Computed values

According to HISS, the monoclinic Sr2Ru3O8(110) surface in C2/m (thickness t = 10.8 Å) has a theoretical band gap of 2.78 eV.
At the DFT-PBEsol level, the tetragonal SrAl2Te4(100) surface in I422 (thickness t = 4.1 Å) shows a surface energy of 0.23 J/m².
According to DFT (LDA), Tl substituting for In in BiInO3 in Pnma (25% Tl) has a theoretical widest gap near the Fermi level of 1.710 eV and a theoretical gap between filled and empty levels of 1.710 eV.
According to BEEF-vdW, rhombohedral MgSc2Au4Al in R-3m has a density of states within about 0.4 eV of the Fermi level of 0.474 states/eV per atom.
According to DFT-PBEsol, the (001) surface of HfTiCu in P4/nmm (10.6 Å film) has a work function of 4.15 eV.
According to DFT (LDA), monoclinic Sc4Ni3In in C2/m has a density of states within about 0.4 eV of the Fermi level of 0.743 states/eV per atom.
According to HSE12s, the tetragonal CoPd4Al5(101) surface in P4/mmm (thickness t = 5.8 Å) has a density of states within about 0.2 eV of the Fermi level of 0.304 states/eV per atom, a spin polarisation near the Fermi level of -3.27 % and a largest spin moment on one atom of 1.708 μB.
At the DFT-PBEsol level, trigonal Sr2Pd6Ge3 in P31m shows a density of states within about 0.4 eV of the Fermi level of 0.487 states/eV per atom.
According to DFT-HSE06, the tetragonal Mg4Ag5Zn(110) surface in P4/mmm (thickness t = 4.6 Å) has a theoretical band gap of 0.00 eV.
At the DFT-PBEsol level, Cs substituting for K (Cs_K) (8-fold site) in tetragonal K3ZnF6 in I4/m (1-in-9 replacement) shows a substitution energy of -0.01 eV.
At the DFT-r2SCAN level, Hf substituting for Ti (12-fold site) in Ti6CuGa2 in P-62m (1 in 18) shows a substitution energy of 0.16 eV.
According to PET-OMAD-S+D3(BJ) (machine-learned potential), S substituting for Se (S_Se) (next to 2 Pt and 1 Sn) in monoclinic SnPtSe4 in C2/m (1-in-24 replacement) has a substitution energy of -0.21 eV.